According to r2SCAN meta-GGA, Pt4SiGe3 [Pm] (+2% biaxial strain in the (001) plane) has a volume of 16.4 A^3/atom.